[PBEsol ΔSCF on r2SCAN+rVV10 geometries] bare Mo(110) surface, surface Mo atom (bonded to 10 Mo, and to 2 C of the adsorbate; 0.1 Å above the adsorbate-free surface's top heavy atom; one of 4 alike) beside reacted Hf(MeCp)2Me(OMe) (rearranged), coverage 0.65 per nm² (remark: its lab check passed, but had no case like this; other products may be lower): core-level Mo 3d5/2 binding energy (from the Fermi level, calibrated to one measured line) = 227.69 eV, core-level Mo 3d5/2 binding-energy shift (relative to the substrate's own line) = -0.20 eV